Within DFT (LDA), the (11-20) facet of InGa$_2$B$_2$P$_5$ in R3m (7.3 Å film) is found to have a calculated direct gap E$_g$,dir of 0.902 eV.

Within DFT (PBEsol), the (11-20) facet of SnGe$_4$S$_3$Te$_2$ in R3m (6.0 Å film) is found to have a calculated direct gap E$_g$,dir of 0.615 eV.

The (11-20) surface of LiNbO3-type MgTiO3 in R3c (7.6 Å film) was studied in LDA+U, where its calculated direct gap E$_g$,dir equals 3.246 eV. In the lab, bulk MgTiO3 (R-3) shows a band gap of 3.7 eV (298 K).

Within r²SCAN+D3(BJ)-ATM, the (11-20) surface of MgCd3S2Se2 in R3m (4.2 Å film) is found to have a calculated direct gap E$_g$,dir of 2.707 eV.

CoVO$_4$ in C2/m was studied in r²SCAN+rVV10, where its calculated direct gap E$_g$,dir equals 1.307 eV.

Within HISS, MgCdZn2Se4 in Cm is found to have a calculated direct gap E$_g$,dir of 2.655 eV.

Within HSE12s, the (001) surface of Li4SeO5 in C2/c (11.6 Å film) is found to have a calculated direct gap E$_g$,dir of 5.462 eV.

Within HISS, an atomically thin sheet of Mo$_3$S$_2$Se$_4$ in Cm (2 layers) is found to have a calculated direct gap E$_g$,dir of 1.603 eV and a hole effective mass (harmonic mean over directions) of 1.054 m0.